1. ordered Sc$_{0.5}$Al$_{0.5}$N [R$\bar{3}$m], (11$\bar{2}$0) facet, 7.6 Å film: SCAN electron affinity 2.79 eV
2. PtPdGeSi [Pmn2$_1$], (1 0 0) facet, 3.6 Å film: GGA-PBEsol (remark: doubtful: it includes the strain energy of another functional's geometry) surface energy 1.22 J/m2
3. Fe2TeSO8F2 [C2], neutral O interstitial, 28-atom cell: r²SCAN computed widest gap near the Fermi level 1.594 eV, computed gap between filled and empty levels 1.594 eV
4. WMoGeSi$_3$ [Amm2], (0 1 0) facet, 4.6 Å film: GGA-PBEsol density of states within about 0.2 eV of the Fermi level 0.671 states/eV per atom